Calculated properties

Formula & Case & Method & Remark & Quadrupole coupling C_Q of ¹⁷O [MHz] & Field-gradient asymmetry η \\
\hline
InGaZnO$_{4}$ (amorphous, low density, 5.53 g/cm³) & O atom (bonded to 1 In and 2 Ga at 1.80 to 2.17 Å), quenched structure 7, no defects & DFT-r2SCAN & such values missed their lab check; a learned potential made the glass & 4.80 & 0.69 \\